Crystal; Symmetry; System; Theory; Computed energy band gap [eV]
Sc2HfRu3(101); P4/mmm, No. 123; 9.1 Å film; HSE; 0.00